* Sn-for-W substitution in amorphous W₅₀Si₂₀N₃₀, mean of the per-site values: RPBE on r2SCAN geometries (remark: not checked against measurements; a learned potential made the glass; the glass settled further at some sites) E_sub with μ_Sn and μ_W set to the bulk elements 2.08 eV
* P substituting for one Si atom at a depth of 3.4 Å in Si/Ti-terminated TiSi(210), lattice constants b < c < a: RPBE on rescaled rev-vdW-DF2 geometries (remark: the same calculation in rev-vdW-DF2 missed its lab check on pure metals) E_form(P_Si) with respect to PH₃(g) − 3/2 H₂(g) and solid Si -0.36 eV, solute segregation energy (zero at the corresponding site 5.0 Å deep, negative where this site is more stable) -0.07 eV